- acetylacetone (enol) adsorbed on bare α-Al2O3(1-102), undissociated, 0.82 molecules/nm²: HSE06-D3//r2SCAN+rVV10 (remark: at best metastable, as a reacted form is lower in r2SCAN+rVV10) adsorption energy (negative if bound) -2.10 eV
- aqueous oxidation of the Si-Si bond of Si(OH)3-SiH2BH3⁻ (a cluster model of boron-doped silicon) by HO2⁻, stepwise oxidation mechanism, 3 additional explicit waters, etchant concentration 1 mol/L: r2SCAN-D4/SMD//B3LYP-D4 (remark: this method missed its lab check; continuum solvation is poor at so high a charge) Gibbs energy of the reactant complex relative to the separated reactants (25 °C) -3.6 kJ/mol, Gibbs energy of the first transition state relative to the separated reactants (Si-O forms, 25 °C) 50.2 kJ/mol, Gibbs energy of the intermediate relative to the separated reactants (adduct, 25 °C) 20.0 kJ/mol, Gibbs energy of the second transition state relative to the separated reactants (Si-O forms, Si-Si breaks, O-O breaks and H transfer, 25 °C) 10.3 kJ/mol, Gibbs energy of the product complex relative to the separated reactants (25 °C) -542.9 kJ/mol